Within HSE, the La(Hf)–Ti(Hf) pair in ordered Hf0.5Zr0.5O2 (Pc, No. 7) (alloy with ordered site occupancies, energetically preferred defect structure taken separately for each charge) (remark: the pair may not be bound; its two charges lie on unlike sites or axes; not checked against measurements) is found to have a charge-state transition level (-3/-2) referenced to the VBM of 5.26 eV, a rate of change with pressure of E_T − E_V for the (-2/-3) level of 26 meV/GPa and a pressure dependence of the (-2/-3) level depth below E_C, d(E_C − E_T)/dP of -15 meV/GPa.
the gas-phase dissociative ionization e⁻ + SiI(NMe2)2 → Si(NMe2)2⁺ + I + 2 e⁻ was studied in CCSD(T)//ωB97X-D3(BJ) (remark: not checked against measurements), where its E_th (thermochemical, 0 K) equals 8.92 eV.
A C atom (bonded to 3 H and N; C-N 1.46 Å; one of 5 alike) of intact adsorbed SiH(NMe2)3 on bare C54-TiSi2(001) (coverage 0.64 per nm²) was studied in r2SCAN ΔSCF on r2SCAN+rVV10 geometries (remark: not checked against measurements; the thin slab distorts; the surface is metastable, as it has a lower form; the hole is probably overscreened in this small cell), where its C 1s CLS (ref.: C bonded to 3 H and N in SiH(NMe2)3 gas, WF of adsorbate-free surface added) equals -0.90 eV and its final-state (screening) part of the C 1s shift (relative to C bonded to 3 H and N in gaseous SiH(NMe2)3, after adding the adsorbate-free surface's work function) equals -1.73 eV.
Within r2SCAN+rVV10, a shorted capacitor of polar (Pca21) Hf0.5Zr0.5O2 (001) between TaN(110) electrodes (8 cation planes thick, ordered alloy, rock-salt TaN strained to fit the film, abrupt single-domain model, polarization counted from cubic fluorite) (remark: this method missed its lab check; includes any change in the interface's bonding) is found to have an electron barrier change ΔΦ_n upon polarization switching (away from the electrode minus toward it) of 0.80 eV and an effective screening length of 0.079 Å.
The band of the antisymmetric C-H stretch of CH3 bonded to Al (8 modes per cell) at the reacting site after the step O-SiMe3* + Al2Me6 → O-Al2Me5* + SiMe4 (earlier: SiMe3(NMe2) binds at O-H and loses NMe2 as HNMe2) on Q³ α-cristobalite SiO2(101) surface (4.9 SiOH nm⁻²) (computational cell 1.6 nm² in area) was studied in rev-vdW-DF2 (remark: such values missed their lab check in r2SCAN+rVV10; the product may have lower forms), where its intensity-weighted average harmonic wavenumber equals 2988 1/cm.
Within DD-PBE0 on HSE06 geometries, Ti(Hf) in hafnium(IV) oxide (Pca21, No. 29) (charge -2, spin 1, about C1 symmetry, nucleus: Ti with 7 O at 2.15 to 2.40 Å, part of the defect and with the most spin) (remark: transition-metal guests' couplings missed their lab check; the electron may be partly the host's own; the orbital term is left out, and may be large) is found to have an axial component of the ⁴⁷Ti hyperfine tensor, (A∥ − a_iso)/2 of -1.87 MHz.
Tc(Ti) in tetragonal strontium titanium trioxide (charge +2, spin 1/2, about C1 symmetry, nucleus: O with 1 Tc at 1.87 Å, 1 Ti at 2.13 Å and 2 Sr at 2.73 to 2.75 Å, 1.87 Å from the atom with the most spin) was studied in DD-PBE0 on HSE06 geometries (remark: some of the distortion may be the host's own; the sign means little, as η is near 1), where its ¹⁷O nuclear quadrupole coupling e²Qq/h equals 2.83 MHz.
Sc on Ru's site in RuSi (Pm-3m) (rich limits set by the pure elements or spontaneous vacancies, ignoring other compounds) was studied in optB86b-vdW on r2SCAN geometries (remark: not checked against measurements; may not be converged with the cell's size), where its heat of solution of bulk scandium at the Ru-rich limit equals 1.06 eV and its heat of solution of bulk scandium at the Si-rich limit equals 0.46 eV.
Within HSE06 on r2SCAN geometries, MgAl2O4 (Fd-3m) (spinel structure, in shear on (111) along [-1-12], other stresses relaxed) (remark: the same calculation in r2SCAN missed its lab check; in r2SCAN an instability sets in before the peak) is found to have an estimated ideal shear strength (ISS) at the peak strain from r2SCAN of 20.5 GPa.
Within r²SCAN, NaCl-type ZnO with In on 12.5% of cation sites, compensated by 6.25% cation-site vacancies (stress-free, Zn39In6O48 SQS supercell, one configuration) (remark: the same calculation in r2SCAN+rVV10 missed its lab check) is found to have a total energy relative to the wurtzite structure of 90.9 meV per formula unit.
A Ga atom (bonded to 4 O; to 5 O without the defect; 2.38 Å from the defect) at an O vacancy (charge +2; the missing O was bonded to 3 Ga; nearest metals Ga at 1.9 Å, Ga at 2.1 Å, Ga at 2.4 Å, Ga at 3.5 Å and Ga at 3.5 Å) in glassy Ga2O3 was studied in r²SCAN (remark: such values missed their lab check; a learned potential made the glass), where its ⁷¹Ga quadrupole coupling constant (C_Q) equals 34.1 MHz and its asymmetry parameter η of the electric field gradient tensor equals 0.11.
An O atom (bonded to 4 Zn; 3.34 Å from the defect) at interstitial H (charge +1; as a hydroxyl; nearest metals Zn at 2.5 Å, Ga at 2.7 Å, In at 2.8 Å, Zn at 3.0 Å and Zn at 3.1 Å) in In-Ga-Zn oxide (amorphous, 1:3:6 metal atomic ratio) was studied in r²SCAN (remark: such values missed their lab check; a learned potential made the glass), where its ¹⁷O quadrupole coupling constant (C_Q) equals -2.48 MHz and its asymmetry parameter η of the electric field gradient tensor equals 0.34.
Within PBEsol on HSE06 geometries, Cd(Si) in β-trisilicon tetranitride (P63/m, No. 176) (charge 0, spin 1, about Cs symmetry, nucleus: Cd with 4 N at 2.03 to 2.13 Å, part of the defect, 2.1 Å from the atom with the most spin) (remark: the isotropic part lacks core polarization) is found to have a ¹¹¹Cd isotropic hyperfine coupling constant of 78.1 MHz and a ¹¹¹Cd dipolar hyperfine constant A_dip (A∥ = A_iso + 2A_dip) of -4.31 MHz.
Within HSE, the Ga(Si)–Pt(Si) pair in diamond cubic elemental silicon (most stable geometry for each charge state) is found to have a V_rel (q = +1, E_F = VBM) of 2.1 Å³, a relaxation volume for q = +1, E_F at the CBM of -0.7 Å³, a biaxial strain coefficient of the formation energy ((001) plane, tensile strain positive) in charge state +1, Fermi energy at the valence-band maximum of -16 meV/%, a rate of change of the formation energy with uniaxial-stress tensile strain along [110], q = +1, Fermi energy at the valence band edge, lowest value over orientations of -13 meV/% and a formation energy change per unit tensile strain under [110] uniaxial stress, highest value over orientations, q = +1, E_F at the valence band maximum of -2 meV/%.
Within r²SCAN, (111) cleavage through a layer of substitutional In on Si sites in cobalt disilicide (Fm-3m, No. 225) (fluorite-type structure, 2.05 In per nm² (1 per 4 primitive surface cells), charge-neutral cell, cleaved between atomic planes 1.53 Å apart, Si-terminated on both sides) is found to have an energy per unit area to pull the two halves far apart without relaxation of 3.138 J m-2.
Within r2SCAN with half a core hole, an O atom (neighbours Ga at 1.85 Å (which has 4 O), Ga at 1.86 Å (4 O), Ga at 1.97 Å (5 O)) in In-Ga-Zn oxide (amorphous, 1:4:1 metal atomic ratio) (non-defective cell, melt-quench realization 2, spectrum broadened by 1 eV, photon energies calibrated using the experimental ZnO peak) (remark: not checked against measurements; a learned potential made the glass) is found to have a σ_peak (O K-edge absorption, 1st of 3 peaks) of 1.38 Mb, an O K-edge XAS peak cross-section (peak 2 of 3) of 0.89 Mb and an O K-edge absorption cross section at the 3rd of 3 peaks of 0.96 Mb.